formula	case	theory	remark	result
the aqueous cleavage of the Ge-Ge bond of GeH2(GeH3)-GeH3 (a cluster model of germanium) by F⁻	2 further explicit waters, etchant at 1 mol/L, direct path with no adduct	PBE0-D3(BJ)/SMD//B3LYP-D4	this method missed its lab check; the change with temperature is unreliable; ωB97M-V's barriers for Ge and SiGe are far above those from measured etch rates	decadic logarithm of the Eyring–Polanyi rate per bond in s⁻¹ at 80 °C with etchant at 1 mol dm⁻³ -10.1
the aqueous cleavage of the Si-O bond of Si(CH3)2(OH)-OH (a cluster model of a low-k organosilicate) by acid hydrolysis with H3O⁺	3 further explicit waters, etchant at 1 mol/L, associative path	ωB97M-V/C-PCM//B3LYP-D4	this method missed its lab check; the change with temperature is unreliable; probably too high, as the hydronium must stay beside the bond	decadic logarithm of the Eyring–Polanyi rate per bond in s⁻¹ at 80 °C with etchant at 1 mol dm⁻³ 0.7; decadic logarithm of the Eyring–Polanyi rate per bond in s⁻¹ at 160 °C with etchant at 1 mol dm⁻³ 1.2
Si-O bond breaking by H2O in the water-solvated SiF3-OSiH3 cluster model of SiO2	microsolvated with 1 extra H2O, in neat H2O, associative (via adduct)	DLPNO-CCSD(T)/CBS//B3LYP-D4 plus ωB97M-V/SMD solvation	this method missed its lab check; the change with temperature is unreliable	base-10 logarithm of the per-bond Eyring rate (s⁻¹) in neat water at 80 °C 1.7; base-10 logarithm of the per-bond Eyring rate (s⁻¹) in neat water at 160 °C 2.3
aqueous cleavage of the Si-O bond of Si(CH2CH2CF3)(OH)2-OSiH3 (a cluster model of a low-k film or a silane's monolayer) by HF with H3O⁺	reactants plus 3 explicit H2O, preformed etchant complex conc. 1 M, associative mechanism	ωB97M-V/C-PCM//B3LYP-D4	this method missed its lab check; the change with temperature is unreliable	log10 of the reaction rate per bond in 1/s from the Eyring equation at 80 °C with the preassociated etchant complex at 1 M -0.7
the aqueous cleavage of the B-O bond of B(OH)2-OSi(OH)3 (a cluster model of borosilicate glass) by water	2 further explicit waters, in pure water, associative path	DLPNO-CCSD(T)/CBS//B3LYP-D4 plus ωB97M-V/SMD solvation	this method missed its lab check; the change with temperature is unreliable	base-10 logarithm of the per-bond Eyring rate (s⁻¹) in neat water at 80 °C -1.1; base-10 logarithm of the per-bond Eyring rate (s⁻¹) in neat water at 160 °C -0.4
H3O⁺-mediated Ta–O bond hydrolysis in TaO(OH)2–OTaO(OH)2 (Ta2O5 cluster model) in aqueous solution	3 additional explicit water molecules, 1 M etchant, hydrolysis	LC-ωPBE-D3(BJ)/SMD//B3LYP-D4	this method missed its lab check; the change with temperature is unreliable; the metal has fewer neighbors than in many solids, so may react far more easily than its film; the metal may hold too few waters; ωB97M-V's barriers on metals are below measured ones; forms with a further bridge, which can be much lower, were left out	decadic logarithm of the Eyring–Polanyi rate per bond in s⁻¹ at 80 °C with etchant at 1 mol dm⁻³ 2.6; decadic logarithm of the Eyring–Polanyi rate per bond in s⁻¹ at 160 °C with etchant at 1 mol dm⁻³ 4.4
Si–H bond-breaking reaction of silicon with HF in aqueous media (cluster model: SiH(SiH3)2–H)	1 M etchant, 2 more waters treated explicitly, associative channel	ωB97M-V/C-PCM//B3LYP-D4	this method missed its lab check; the change with temperature is unreliable	decadic logarithm of the Eyring–Polanyi rate per bond in s⁻¹ at 80 °C with etchant at 1 mol dm⁻³ -9.2
cleavage of the Si-H bond of SiH2(GeH3)-H (a cluster model of SiGe) by F⁻ with NH4⁺ in aqueous solution	reactants plus 3 explicit H2O, preformed etchant complex conc. 1 M, associative mechanism	LC-ωPBE-D3(BJ)/SMD//B3LYP-D4	this method missed its lab check; the change with temperature is unreliable	log10 of the reaction rate per bond in 1/s from the Eyring equation at 80 °C with the preassociated etchant complex at 1 M -3.2
H3O⁺-mediated In–As bond hydrolysis in In(OH)2(H2O)–AsH2 (InAs cluster model) in aqueous solution	3 additional explicit water molecules, 1 M etchant, hydrolysis	ωB97M-V/SMD//B3LYP-D4	this method missed its lab check; the change with temperature is unreliable; the metal has fewer neighbors than in many solids, so may react far more easily than its film; the metal may hold too few waters; ωB97M-V's barriers on metals are below measured ones	decadic logarithm of the Eyring–Polanyi rate per bond in s⁻¹ at 80 °C with etchant at 1 mol dm⁻³ -2.1; decadic logarithm of the Eyring–Polanyi rate per bond in s⁻¹ at 160 °C with etchant at 1 mol dm⁻³ 0.7
aqueous scission of the silicon–oxygen bond in SiH2(GeH3)-OH (a molecular model for SiGe) by HF in the presence of H3O⁺	reactants plus 3 explicit H2O, preformed etchant complex conc. 1 M, associative mechanism	LC-ωPBE-D3(BJ)/SMD//B3LYP-D4	this method missed its lab check; the change with temperature is unreliable	log10 of the reaction rate per bond in 1/s from the Eyring equation at 80 °C with the preassociated etchant complex at 1 M 4.7
aqueous GeH2(SiH3)-SiH3 + HF reaction (Ge–Si cleavage, SiGe cluster model)	direct mechanism with no adduct intermediate, 6 additional explicit waters, etchant concentration 1 mol/L	LC-ωPBE-D3(BJ)/SMD//B3LYP-D4	this method missed its lab check; the change with temperature is unreliable; ωB97M-V's barriers for Ge and SiGe are far above those from measured etch rates	decadic logarithm of the Eyring–Polanyi rate per bond in s⁻¹ at 80 °C with etchant at 1 mol dm⁻³ -15.0
aqueous scission of the silicon–oxygen bond in Si(OSiH3)(OH)2-OH (a molecular model for SiO2) by H3PO4 in the presence of H3O⁺	reactants plus 3 explicit H2O, preformed etchant complex conc. 1 M, associative mechanism	LC-ωPBE-D3(BJ)/SMD//B3LYP-D4	this method missed its lab check; the change with temperature is unreliable	log10 of the reaction rate per bond in 1/s from the Eyring equation at 80 °C with the preassociated etchant complex at 1 M 1.5; log10 of the reaction rate per bond in 1/s from the Eyring equation at 160 °C with the preassociated etchant complex at 1 M 1.7